First-principles data

We ran rSCAN on Cd2SeS in Pmc21 and found that its volume is 27.1 Å3/atom.
We ran rev-vdW-DF2 on In$_4$SSe$_3$Te$_2$ in R3m and found that its volume is 26.9 Å3/atom.
When MgCdS2 in Pmc21 is calculated with HSE06 hybrid DFT, the volume is 24.0 Å3/atom.
When Mg$_2$Cd$_2$ZnTe$_5$ in Imm2 is calculated with DFT (PBEsol), the volume is 32.6 Å3/atom.
We ran DFT (PBEsol) on Ti$_2$SiN in R$\bar{3}$m and found that its volume is 12.3 Å3/atom.
We ran MACE-MPA-0+D3(BJ) (machine-learned potential) on Pb2SnTiO6 in Fm-3m and found that its volume is 13.0 Å3/atom.
When IrIn$_2$ in Fddd (-1.5% [100] uniaxial strain) is calculated with DFT (PBEsol), the volume is 19.5 Å3/atom.
When Ge$_3$Si$_2$C in Cm (at p = 3 GPa) is calculated with r2SCAN meta-GGA, the volume is 17.1 Å3/atom.